Within r2SCAN+rVV10, SrZnCl4 [I41/a] is found to have a formation energy from the elements of -2.19 eV/atom.
CsK2FeO4 [Fmm2] was studied in r2SCAN+U, where its computed band-gap energy equals 1.03 eV.